Calculations on Li₃CaVN₃ (space group R3̄) with DFT (r2SCAN) yield a me* of 4.80 mₑ.
With DFT (r2SCAN), we obtain for Li₄AlAsO₆ (space group C2) a me* of 0.77 mₑ.
With r²SCAN+rVV10, we obtain for MoTeSe (space group R3m) a me* of 0.62 mₑ.
Calculations on gold(I) cyanide (space group P6mm) with r²SCAN+rVV10 yield a me* of 0.20 mₑ.
Calculations on Al2CS (space group P-4m2) with DFT (r2SCAN) yield a me* of 0.28 mₑ.
Calculations on MgZn₄(Se₂O₄)(Se₂O₅)₂(SeO₃)₂ (space group P1) with DFT (r2SCAN) yield a me* of 2.80 mₑ.
Calculations on tristrontium silicate (space group P4/ncc) with DFT (r2SCAN) yield a me* of 0.43 mₑ.
Calculations on glaserite-type K3Na(SeO4)2 (space group P-3m1) with DFT (r2SCAN) yield a me* of 0.58 mₑ.